| Crystal | Symmetry | Case | Theory | Remark | Result |
|---|---|---|---|---|---|
| In-Ga-Zn oxide (amorphous, 1:3:2 metal atomic ratio) | - | O atom (neighbours Ga at 1.85 Å (which has 4 O), Ga at 1.96 Å (5 O), In at 2.17 Å (4 O); 3.23 Å from the defect) at an O vacancy (charge +1; the missing O was bonded to 2 In and 2 Zn; nearest metals In at 2.0 Å, Zn at 2.1 Å, Zn at 2.3 Å, In at 2.8 Å and Zn at 3.2 Å) | HSE06 on r2SCAN geometries | a learned potential made the glass; this form is never the stable one in HSE06 | s-orbital spin population in the atom's PAW sphere 0.008 electrons; np↑ − np↓ within the atomic PAW sphere 0.083 electrons |
| NiF2 on the Ni/Si-terminated NiSi(010) surface (b < a < c setting) | - | - | rev-vdW-DF2 | this method missed its lab check on binding energies; some starts fell apart, so it may be short-lived | harmonic free energy of adsorption at 10 Pa and 200 °C -2.01 eV; harmonic free energy of adsorption at 10 Pa and 300 °C -1.75 eV; harmonic free energy of adsorption at 10 Pa and 400 °C -1.50 eV |
| 4H-SiC | P63mc | F on C's site next to N on C's site, 4H polytype, charge +1, spin 1/2, on the hexagonal site of C and the quasi-cubic site of C, about C1 symmetry | r2SCAN on HSE06 geometries | this charge is never the stable one | spin population summed over all C atoms 0.26 electrons; spin population summed over all F atoms 0.05 electrons; spin population summed over all N atoms 0.00 electrons; spin population summed over all Si atoms 0.69 electrons |
| single Br atom on free-standing nanoporous graphene (one hexagon of six C atoms removed, 6 pore-edge atoms substituted by N) | - | - | transition-state theory on RPBE-D3(0) on r2SCAN+rVV10 geometries | not checked against measurements; may not be converged; the atom probably desorbs more easily than it passes; rough, by a factor of ten or more; no tunnelling | log₁₀(k/s⁻¹) for through-sheet barrier crossing from the landing site at 25 °C -0.3; log₁₀(k/s⁻¹) for through-sheet barrier crossing from the landing site at 400 °C 6.6 |
| zincblende BP | F-43m | Si_B, q = +1, defect density 1×10²⁰ cm⁻³, without phonon-carrier scattering | r2SCAN + T-matrix and Boltzmann transport | this method missed its lab check on dopants that give free carriers | mean phonon-defect scattering rate τ⁻¹ at 1.5 THz from the mass perturbation VM alone 0.011 ns⁻¹; mean phonon-defect scattering rate τ⁻¹ at 2 THz from the mass perturbation VM alone 0.036 ns⁻¹; mean phonon-defect scattering rate τ⁻¹ at 3 THz from the mass perturbation VM alone 0.21 ns⁻¹; mean phonon-defect scattering rate τ⁻¹ at 4 THz from the mass perturbation VM alone 0.79 ns⁻¹; mean phonon-defect scattering rate τ⁻¹ at 6 THz from the mass perturbation VM alone 8.6 ns⁻¹; mean phonon-defect scattering rate τ⁻¹ at 8 THz from the mass perturbation VM alone 28 ns⁻¹ |
| MoOBr2(ads) → MoBr2(ads) + O(ads) on Si-terminated Mo5Si3(110) | - | - | harmonic transition-state theory on r2SCAN+rVV10//rev-vdW-DF2 | the same calculation in rev-vdW-DF2 missed its lab check on barriers; the saddle has no imaginary mode on a rigid slab; the barrier may be too low, as DFT didn't follow the whole path | base-10 logarithm of the forward reaction rate constant in s⁻¹ at 200 °C 10.6; base-10 logarithm of the forward reaction rate constant in s⁻¹ at 300 °C 11.0; base-10 logarithm of the forward reaction rate constant in s⁻¹ at 400 °C 11.4; base-10 logarithm of the per-site reverse rate constant in s⁻¹ at 300 °C and unit coverages 4.0 |
| Ru(0001) (clean surface) | - | reaction Ru(EtCp)2 → C14H17Ru* + H* (by C-H scission; Ru(EtCp)2 = bis(ethylcyclopentadienyl)ruthenium) at a full inhibitor layer of methanesulfonic acid (bound by MeSO3H → CH3SO3* + ½ H2; 5.7 per nm²), 1.57 nm² surface unit cell, gas-phase pressure of 10 Pa | transition-state theory on rev-vdW-DF2//r2SCAN+rVV10 | not checked against measurements; an inhibitor lifts off the surface, over an unknown barrier; assumes that the H is carried off; includes a rearrangement of the surface; the inhibitors move aside, over an unknown barrier; with estimated vibrations | log10(net TOF / s⁻¹) at 150 °C, without competing reactions -14.2; log10(net TOF / s⁻¹) at 250 °C, without competing reactions -11.8; log10(net TOF / s⁻¹) at 350 °C, without competing reactions -10.1 |
| beta-Si3N4 | P63/m | B_N, Wyckoff position 2c, coordinated by 3 Si at an average distance of 1.73 Å, most favourable growth conditions, Δμ_B = -0.51 eV and Δμ_N = -2.23 eV relative to the elemental phases | r2SCAN with HSE06 band edges | not checked against measurements | formation energy E_f of the defect with charge +2 for a Fermi level at the top of the valence band 1.58 eV; formation energy E_f of the defect with charge +1 for a Fermi level at the top of the valence band 1.97 eV; formation energy E_f of the defect with charge 0 for a Fermi level at the top of the valence band 2.96 eV; formation energy E_f of the defect with charge -1 for a Fermi level at the top of the valence band 6.54 eV; formation energy E_f of the defect with charge -2 for a Fermi level at the top of the valence band 11.48 eV; energy of defect formation with the Fermi level at the gap centre 2.96 eV |
| fluorinated α-Al2O3(0001), with 15.3 bridging F per nm² | - | etch step *AlF3 + HF(g) → *AlF3-F + H (on 1 O) (HF splitting its H-F bond), 1.37 nm² cell | r2SCAN+rVV10 | - | ΔZPE‡ (relative to the adsorbed state) -0.04 eV; ZPE correction to the transition-state energy relative to the separated reactants 0.00 eV; vibrational zero-point correction to ΔE_ads of the unreacted molecule 0.04 eV |
| V_O with added F near the a-SiO2/a-InGaZnO4 interface | - | 3.1 Å into the a-InGaZnO4 from interface 2 | DFT (r2SCAN) | one site in one model; shallow levels aren't counted | stable charge state q for any EF in the a-InGaZnO4 gap 1 e |
| interstitial O at the (211) twin grain boundary in C11b WSi2 | - | A = 0.85 nm² per solute | RPBE | not checked against measurements | Rice-Wang ΔW_sep per solute, most favorable free-surface site on either side of the fracture (< 0 embrittling) -3.27 eV |
| single aluminum solute atom on a substitutional site 4.4 Å below the (110) surface of molybdenum | - | - | r2SCAN+rVV10 on rescaled rev-vdW-DF2 geometries | the same calculation in rev-vdW-DF2 missed its lab check on pure metals | substitutional energy of Al at the Mo site (μ_Al and μ_Mo from the pure solids) -0.63 eV |
| InGaZnO4 | P2/m | N_O–Si_Ga complex, Ga and Zn ordered in rows, charge +1, C1 symmetry, local vibrational mode: the 3rd highest of 4 | HSE06 at r2SCAN's lattice | its lab check passed, but had no case like this | harmonic frequency 790 cm⁻¹ |
| reaction AlCpCl* → Al(Cp)* + Cl* on Al-terminated γ-TiAl(110) | - | - | rev-vdW-DF2 | - | TS Al···Cl distance (bond cleavage) 3.43 angstrom; abs(ν_imag) at the TS, rigid slab 49 cm⁻¹; net QTAIM charge on the adsorbate in the transition state -1.14 e; change in forward activation energy on including zero-point energy -0.01 eV |
| iridium adatom on Ir(211) with preadsorbed oxygen at an areal density of 11.0 O atoms/nm² | - | lateral cell area: 1.09 nm² | rev-vdW-DF2 | this method missed its lab check on clean surfaces; the layer rearranges into a higher form than its reference, and a lower one may exist; an adsorbed state may be short-lived; the search may have missed a lower arrangement of the layer | formation energy against Ir(s) 1.26 eV; adsorption energy difference from the bare surface (positive if weaker) 0.74 eV |
| Mo_S in freestanding 1L MoS2 (2H phase, biaxial strain ε = −2%) | - | - | hybrid DFT (HSE06) | such values missed their lab check | charge-state transition level (0/+) referenced to the VBM 0.63 eV; charge-state transition level (0/+) under the CBM 1.87 eV; ε(+1/0) − E_vac -5.65 eV; charge-state transition level (-/0) referenced to the VBM 1.69 eV; charge-state transition level (-/0) under the CBM 0.81 eV; ε(0/-1) − E_vac -4.59 eV |
| amorphous indium-gallium oxide (1:1 In:Ga) | - | O atom (bonded to 3 In; 3.35 Å from the defect) at interstitial H (charge +1; as a hydroxyl; nearest metals In at 2.7 Å, In at 2.7 Å, In at 2.9 Å, Ga at 2.9 Å and In at 3.0 Å) | HSE06 on r2SCAN geometries | such values missed their lab check; a learned potential made the glass | electric quadrupole coupling constant C_Q of the O-17 nucleus 5.03 MHz |
| the reaction MoO2Br2* + SiH3* → MoO2Br* + SiH3Br* on Si-terminated Mo3Si(110) | - | - | optB88-vdW//rev-vdW-DF2 | this method puts whole depositions too far uphill | reaction energy for separately adsorbed reactants and products 0.09 eV |
| a shorted capacitor of polar (Pca21) Hf0.5Zr0.5O2 (001) between Si-ended CoSi2(001) electrodes | - | 8 cation planes thick, ordered alloy, fluorite-type CoSi2 strained to fit the film, abrupt single-domain model, polarization counted from cubic fluorite, with 1 O removed for each outermost cation at its top interface, polarized away from the top interface, planes counted from the interface that the polarization points away from | r2SCAN+rVV10 | not checked against measurements; the electrode is strained by up to 5.1% | layer-averaged cation Bader charge (cation layer 1) 2.26 e; layer-averaged cation Bader charge (cation layer 2) 2.66 e; layer-averaged cation Bader charge (cation layer 3) 2.67 e; layer-averaged cation Bader charge (cation layer 4) 2.67 e; layer-averaged cation Bader charge (cation layer 5) 2.67 e; layer-averaged cation Bader charge (cation layer 6) 2.67 e |
| wurtzite-phase AlN(0001) layer between two rhodium (111) contacts held at the same potential | - | single-domain slab with 8 cation planes, fcc rhodium strained to fit it, atomically abrupt interfaces, plane 1 at the tail end of the polarization vector | r2SCAN+rVV10 | not checked against measurements | layer-averaged cation Bader charge (cation layer 7) 2.40 e; layer-averaged cation Bader charge (cation layer 8) 2.31 e |
| Co(CO)3(NO) on Co/Si-terminated CoSi(100) | - | - | detailed balance with unit sticking on optB88-vdW//rev-vdW-DF2 | the same calculation in rev-vdW-DF2 missed its lab check on binding energies; a pose with a barely broken bond is lower; some starts fell apart, so it may be short-lived | log10 of the desorption rate constant in s⁻¹ at 200 °C -1.1; log10 of the desorption rate constant in s⁻¹ at 300 °C 2.3; log10 of the desorption rate constant in s⁻¹ at 400 °C 4.8 |
| amorphous Ga2O3 | - | O atom (neighbours Ga at 1.87 Å (which has 4 O), Ga at 1.90 Å (4 O), Ga at 1.92 Å (4 O); 2.81 Å from the defect) at an O vacancy (charge 0; the missing O was bonded to 3 Ga; nearest metals Ga at 1.5 Å, Ga at 1.6 Å, Ga at 2.2 Å, Ga at 3.4 Å and Ga at 3.5 Å) | r2SCAN ΔSCF | not checked against measurements; a learned potential made the glass | O 1s core-level binding energy shift relative to the O average in the defect-free film 0.73 eV |
| inward diffusion of F at the Si-terminated CoSi2(111) surface | - | 2.0 F atoms/nm², from its most stable site on the surface to that up to 2.58 Å deep | BEEF-vdW + harmonic transition-state theory on rescaled rev-vdW-DF2 geometries and vibrations | not checked against measurements; the thin clean slab is slightly more stable with its upper planes slid; the saddle leads to a state with a displaced host atom | log10 of the rate coefficient in 1/s at 200 °C -36.4; log10 of the rate coefficient in 1/s at 300 °C -28.0; log10 of the rate coefficient in 1/s at 400 °C -22.0 |
| amorphous HfO2 film surface with an areal OH density of 6.7/nm² | - | reaction C3H9OSi* + H* → C3H10OSi at a full inhibitor layer of hexamethyldisilazane (bound by SiMe3(NHSiMe3) + H* → SiC3H9* + SiC3H11N; 2.5 per nm²), slab cell with a surface area of 1.19 nm² | transition-state theory on rev-vdW-DF2//r2SCAN+rVV10 | r2SCAN+rVV10 missed its lab check on layers' densities and losses; one patch of a glass that a learned potential made | Arrhenius activation energy for the forward reaction (250 °C) 0.64 eV; log10 of the forward rate constant in s⁻¹ at 250 °C 6.3; Arrhenius activation energy for desorption of the gaseous product at 250 °C 1.22 eV; decadic logarithm of the rate constant for release of the gaseous product from the surface in s⁻¹ at 250 °C 6.7 |